HISS predicts that Pt3AuZn2 (space group P4/mmm) has an average volume per atom of 14.8 Å^3/atom.